Simulation summary

Task: estimate the CHGNet 0.3.0 (machine-learned potential) result for MoCs₂OI₅ (I4mm, No. 107) (remark: not the ground state).
Answer: volume 45.0 Å³/atom

Task: estimate the TM result for NbNaRb₂O₄ (I-42m, No. 121).
Answer: volume 20.6 Å³/atom

Task: estimate the TM result for Sc₃GeSe₂ (Immm, No. 71) ([100] axis strained uniaxially by -3%).
Answer: volume 20.0 Å³/atom

Q: What does MACE-MPA-0 (machine-learned potential) give for TiHfNS (P6₃mc, No. 186)?
A: The volume is 13.3 Å³/atom.

Task: estimate the HSE06+D3(BJ) result for InSeS₂ (P1, No. 1).
Answer: volume 24.7 Å³/atom

Task: estimate the DFT-r2SCAN result for MgZn2In2O6 (R3m) (-1% biaxial strain in the (11-20) plane).
Answer: volume 12.6 Å³/atom

Q: What does AM05 give for Sr₂AsCl (R-3m, No. 166)?
A: The volume is 30.6 Å³/atom.

Q: What does DFT-PBEsol give for SrCuP (F-43m)?
A: The volume is 22.4 Å³/atom.